First-principles data

Al5Rh2Y in Immm, no. 71 was studied in r2SCAN meta-GGA, where its electronic DOS at the Fermi energy equals 0.45 per eV per atom.
Within r2SCAN meta-GGA, InNb2Rh2 in P4/mbm, no. 127 is found to have an electronic DOS at the Fermi energy of 0.55 per eV per atom.
Within r2SCAN+rVV10, Na3NpSn2Te6 in C2/m, no. 12 is found to have an electronic DOS at the Fermi energy of 0.33 per eV per atom.
Within r2SCAN meta-GGA, Ge3PdSc3 in C2/m, no. 12 is found to have an electronic DOS at the Fermi energy of 0.41 per eV per atom.
Within r2SCAN meta-GGA, Yb3TlN in Pm-3m is found to have an electronic DOS at the Fermi energy of 2.39 per eV per atom.
La3Pt8Au in R3m was studied in r2SCAN meta-GGA, where its electronic DOS at the Fermi energy equals 0.56 per eV per atom.
La4PdZn in F-43m was studied in r2SCAN meta-GGA, where its electronic DOS at the Fermi energy equals 0.93 per eV per atom.
Within r2SCAN meta-GGA, Ru5W in Amm2, no. 38 is found to have an electronic DOS at the Fermi energy of 0.86 per eV per atom.
Within r2SCAN+rVV10, AmBi3S6 in P2_1/m, no. 11 is found to have an electronic DOS at the Fermi energy of 0.28 per eV per atom.
Within r2SCAN meta-GGA, Ca4Ir8P7 in P2_1/m, no. 11 is found to have an electronic DOS at the Fermi energy of 0.40 per eV per atom.
Hf3RhPd2Ga3 in P-6 was studied in r2SCAN meta-GGA, where its electronic DOS at the Fermi energy equals 0.22 per eV per atom.
AlLu2Ni2 in Immm, no. 71 was studied in r2SCAN meta-GGA, where its electronic DOS at the Fermi energy equals 0.52 per eV per atom.
TiTa6Ru2 in C2/m was studied in r2SCAN meta-GGA, where its electronic DOS at the Fermi energy equals 0.61 per eV per atom.
Within r2SCAN meta-GGA, InNiPtZn in F-43m, no. 216 is found to have an electronic DOS at the Fermi energy of 0.46 per eV per atom.
Within r2SCAN meta-GGA, KO3PtSr in C2/m, no. 12 is found to have an electronic DOS at the Fermi energy of 0.45 per eV per atom.
Au6CuSiSr2 in R-3m, no. 166 was studied in r2SCAN meta-GGA, where its electronic DOS at the Fermi energy equals 0.36 per eV per atom.